Relaxed structures from a DFT study of the reaction Ir(acac)(CO)2* → Ir(CH3C(O)CC(CH3)O)(CO)2* + H* on Ir(211) precovered with 1.6 acac per nm²

They can include metastable forms and reference structures, such as a clean host or a free molecule. Learned potentials proposed many of the starting structures, and made any amorphous part.

A slab (C15H21Ir120O6), relaxed in rev-vdW-DF2 with the first 60 atoms held:
162
Lattice="13.643 0 0 -2.7286 13.3674 0 0 0 27.5" pbc="T T F"
Ir 6.822 0 6
Ir -0.273 1.337 6
Ir 6.276 2.674 6
Ir -0.819 4.01 6
Ir 5.73 5.347 6
Ir -1.364 6.684 6
Ir 5.184 8.02 6
Ir -1.91 9.357 6
Ir 4.639 10.694 6
Ir -2.456 12.031 6
Ir 2.183 0.446 6.788
Ir 8.732 1.782 6.788
Ir 1.637 3.119 6.788
Ir 8.186 4.456 6.788
Ir 1.091 5.792 6.788
Ir 7.64 7.129 6.788
Ir 0.546 8.466 6.788
Ir 7.094 9.803 6.788
Ir 0 11.139 6.788
Ir 6.549 12.476 6.788
Ir 11.187 0.891 7.575
Ir 4.093 2.228 7.575
Ir 10.642 3.565 7.575
Ir 3.547 4.901 7.575
Ir 10.096 6.238 7.575
Ir 3.002 7.575 7.575
Ir 9.55 8.912 7.575
Ir 2.456 10.248 7.575
Ir 9.004 11.585 7.575
Ir 1.91 12.922 7.575
Ir 0 0 8.363
Ir 6.549 1.337 8.363
Ir -0.546 2.674 8.363
Ir 6.003 4.01 8.363
Ir -1.091 5.347 8.363
Ir 5.457 6.684 8.363
Ir -1.637 8.02 8.363
Ir 4.912 9.357 8.363
Ir -2.183 10.694 8.363
Ir 4.366 12.031 8.363
Ir 9.004 0.446 9.151
Ir 1.91 1.782 9.151
Ir 8.459 3.119 9.151
Ir 1.364 4.456 9.151
Ir 7.913 5.792 9.151
Ir 0.819 7.129 9.151
Ir 7.367 8.466 9.151
Ir 0.273 9.803 9.151
Ir 6.822 11.139 9.151
Ir -0.273 12.476 9.151
Ir 4.366 0.891 9.938
Ir 10.914 2.228 9.938
Ir 3.82 3.565 9.938
Ir 10.369 4.901 9.938
Ir 3.274 6.238 9.938
Ir 9.823 7.575 9.938
Ir 2.729 8.912 9.938
Ir 9.277 10.248 9.938
Ir 2.183 11.585 9.938
Ir 8.732 12.922 9.938
Ir 6.792 0 10.716
Ir 13.346 1.333 10.716
Ir 6.251 2.673 10.714
Ir 12.799 4.002 10.713
Ir 5.695 5.34 10.724
Ir 12.256 6.685 10.721
Ir 5.158 8.013 10.714
Ir 11.706 9.354 10.722
Ir 4.602 10.691 10.71
Ir 11.16 12.028 10.718
Ir 8.706 1.781 11.449
Ir 7.061 9.794 11.449
Ir -0.031 11.133 11.449
Ir 2.154 0.443 11.454
Ir 1.614 3.117 11.457
Ir 8.142 4.461 11.486
Ir 1.065 5.789 11.462
Ir 7.61 7.113 11.483
Ir 0.528 8.47 11.456
Ir 6.505 12.472 11.453
Ir 11.191 0.901 12.251
Ir 4.096 2.227 12.3
Ir 10.648 3.589 12.28
Ir 3.548 4.894 12.347
Ir 10.095 6.235 12.282
Ir 3.003 7.573 12.287
Ir 9.564 8.886 12.285
Ir 2.453 10.255 12.336
Ir 9.014 11.572 12.257
Ir 1.909 12.918 12.268
Ir 6.564 1.341 13.115
Ir 13.082 2.673 13.129
Ir 6.006 3.995 13.12
Ir -1.083 5.342 13.129
Ir 5.445 6.676 13.094
Ir -1.618 8.022 13.135
Ir 4.903 9.367 13.096
Ir 11.447 10.685 13.141
Ir 4.363 12.032 13.116
Ir 13.637 0.002 13.153
Ir 8.988 0.44 13.777
Ir 1.838 1.793 13.765
Ir 8.468 3.102 13.776
Ir 1.356 4.462 13.778
Ir 7.889 5.782 13.832
Ir 0.783 7.123 13.755
Ir 7.315 8.508 13.756
Ir 0.234 9.823 13.787
Ir 6.795 11.144 13.773
Ir -0.328 12.453 13.758
Ir 4.275 0.863 14.538
Ir 10.831 2.173 14.501
Ir 9.162 10.263 14.497
Ir 8.634 12.902 14.496
Ir 3.762 3.516 14.562
Ir 10.339 4.855 14.558
Ir 3.256 6.211 14.64
Ir 9.721 7.593 14.583
Ir 2.689 8.913 14.577
Ir 2.074 11.59 14.574
O 7.356 5.732 15.895
O 4.503 7.202 16.013
H 5.8 9.494 16.211
H 7.223 0.699 16.323
C 3.95 8.401 16.26
C 5.126 0.267 16.413
O 2.524 12.276 16.425
O 10.498 5.405 16.474
O 2.157 6.12 16.498
C 10.359 6.756 16.49
C 3.746 0.799 16.584
O 3.691 3.209 16.627
H -1.202 7.224 16.553
C 9.008 7.353 16.575
C 2.523 8.467 16.688
H 6.223 2.092 16.82
C 7.825 6.504 16.764
C 4.893 9.431 16.831
H 3.029 0.022 16.882
C 6.342 1.003 16.908
H 4.419 10.422 16.875
C 1.944 7.215 17.098
C 11.527 7.476 17.112
H 11.39 8.566 17.088
C 3.477 2.099 17.195
H 8.977 8.269 17.177
H 2.239 9.344 17.275
H 5.183 9.126 17.853
H 6.521 0.735 17.965
H 6.139 6.078 18.009
C 7.143 6.51 18.098
H 11.647 7.137 18.156
H 0.561 6.226 18.409
C 1.154 7.147 18.372
H 1.793 1.848 18.461
H 7.089 7.532 18.5
H 0.505 8.028 18.472
C 2.854 2.14 18.556
H 7.748 5.912 18.802
H 2.899 3.156 18.966
H 3.329 1.42 19.238
H 1.856 7.157 19.223
